DFT results

We ran r2SCAN+SOC on BaS<sub>4</sub>SrTi in P2<sub>1</sub>/m, No. 11 and found that its V/N is 27.4 A^3/atom.
When KLaO<sub>6</sub>Ti<sub>2</sub> in C2/m, No. 12 is calculated with DFT-HSE06, the CBM effective mass is 1.12 m_0.
When Ge<sub>4</sub>Mn<sub>7</sub>Ti in C2/m, No. 12 is calculated with PET-OMat-S (machine-learned potential) (remark: doubtful: the cell and its end members may not have kept one structure), the mixing energy relative to Mn<sub>2</sub>Ge and Ti<sub>2</sub>Ge in the I4/mmm structure is -3.207 meV per atom.
When MgMoO4 in C2/c is calculated with DFT-r2SCAN (remark: doubtful: it includes the strain energy of another functional's geometry), the E − E(Cmcm) is 31.87 meV per atom.
We ran DFT-HSE06 on As<sub>6</sub>Ga<sub>4</sub>In<sub>3</sub>N in Cm, No. 8 and found that its theoretical E<sub>g</sub> is 0.17 eV.
When NbS2F2 in P-1 (at 2 GPa) is calculated with TASK, the theoretical E<sub>g</sub> is 1.97 eV.
When Cd2MnI2Cl4 in C2/m is calculated with rVV10, the V/N is 29.2 A^3/atom.
When AsOsPd in F-43m, No. 216 is calculated with SOGGA, the formation enthalpy is 0.14 eV/atom.
When Zn4As2IBr in I-4 is calculated with DFT-r2SCAN, the formation enthalpy is -0.51 eV/atom.
We ran r2SCAN+rVV10 on Ni<sub>4</sub>ScTi in F-43m, No. 216 and found that its V/N is 12.7 A^3/atom.
When Al<sub>5</sub>As<sub>3</sub>Bi<sub>2</sub> in R3m, No. 160 is calculated with MACE-MPA-0 (machine-learned potential), the formation enthalpy is -0.20 eV/atom.
When Sr3SeO6 in R-3 is calculated with DFT-r2SCAN, the CBM effective mass is 0.56 m_0.